Calculated properties

[r²SCAN+rVV10] 3-atom cobalt cluster adsorbed on the (2×1)-reconstructed Si(100) surface passivated by one NH2 and one H per dimer, with all NH2 aligned on one side of the row, most stable isomer identified, with any surface reaction (remark: this method missed its lab check; may include a change of the surface itself; an atom lies within the surface; it reacts with the surface, and a lower structure may well be missing; the reference is hcp Co, though this method puts fcc lower): E_form per atom (vs. bulk metal) = 1.10 eV
[rev-vdW-DF2] a 6-atom Al cluster on bare monoclinic HfO2(-111), lowest form found, unreacted with the surface (remark: the same calculation in r2SCAN+rVV10 missed its lab check): E_form per atom (vs. bulk metal) = 0.61 eV, cluster binding energy per atom with respect to atoms in vacuum (> 0 if bound) = 2.73 eV, E_frag (4 + 2 atoms, fragments adsorbed) = 1.57 eV, E_frag (3 + 3 atoms, fragments adsorbed) = 1.74 eV
[r²SCAN+rVV10] cluster of 6 Co atoms on TiN(111) where the next N layer is replaced in full by NH, lowest-energy structure found, unreacted with the surface (remark: this method missed its lab check; rests on an intact structure that is metastable against reacting with the surface; an idealized termination; the reference is hcp Co, though this method puts fcc lower): E_form per atom (vs. bulk metal) = 1.90 eV
[rev-vdW-DF2] 4-atom Rh cluster on α-cristobalite SiO2(101) at 4.9 F nm⁻², lowest-energy structure found, unreacted with the surface (remark: the same calculation in r2SCAN+rVV10 missed its lab check; rests on an intact structure that is metastable against reacting with the surface; a cluster changed between flat and heaped in this method; the flat form isn't level): E_form per atom (vs. bulk metal) = 3.08 eV, cluster binding energy per atom with respect to atoms in vacuum (> 0 if bound) = 3.03 eV, E_frag (2 + 2 atoms, fragments adsorbed) = 4.60 eV
[r²SCAN+rVV10] Ti_6 cluster adsorbed on a freestanding MoS2 monolayer with a top-side S vacancy concentration of 1/16, lowest-energy structure found, unreacted with the surface (remark: this method missed its lab check; rests on an intact structure that is metastable against reacting with the surface; the flat form isn't level): E_form per atom (vs. bulk metal) = 1.02 eV, cluster binding energy per atom with respect to atoms in vacuum (> 0 if bound) = 3.85 eV
[rev-vdW-DF2] 4-atom Rh cluster on β-Si3N4(10-10) with 4.5 NH2 and 4.5 NH per nm², lowest-energy structure found, unreacted with the surface (remark: the same calculation in r2SCAN+rVV10 missed its lab check; may include a change of the surface itself; an atom lies within the surface): E_form per atom (vs. bulk metal) = 2.38 eV, cluster binding energy per atom with respect to atoms in vacuum (> 0 if bound) = 3.73 eV, E_frag (2 + 2 atoms, fragments adsorbed) = 3.32 eV
[DFT (PBEsol)] a 4-atom Mo cluster on bare Si0.5Ge0.5(100), with buckled dimers (p(2×2)), lowest form found, unreacted with the surface (remark: the same calculation in r2SCAN+rVV10 missed its lab check; may include a change of the surface itself; an atom lies within the surface; a much lower form may have been missed; rests on an intact structure that is metastable against reacting with the surface; the flat form isn't level): E_form per atom (vs. bulk metal) = 1.42 eV, cluster binding energy per atom with respect to atoms in vacuum (> 0 if bound) = 5.70 eV, E_frag (2 + 2 atoms, fragments adsorbed) = 1.13 eV
[rev-vdW-DF2] a 4-atom Ru cluster on hydroxylated α-Al2O3(0001), with 15.3 bridging OH per nm², lowest form found, unreacted with the surface (remark: the same calculation in r2SCAN+rVV10 missed its lab check): E_form per atom (vs. bulk metal) = 3.45 eV, cluster binding energy per atom with respect to atoms in vacuum (> 0 if bound) = 3.71 eV, E_frag (2 + 2 atoms, fragments adsorbed) = 3.90 eV
[r²SCAN+rVV10] a 3-atom Cu cluster on bare Ge(100), with buckled dimers (p(2×2)), lowest form found, unreacted with the surface (remark: this method missed its lab check; may include a change of the surface itself; an atom lies within the surface): E_form per atom (vs. bulk metal) = 0.80 eV, cluster binding energy per atom with respect to atoms in vacuum (> 0 if bound) = 3.33 eV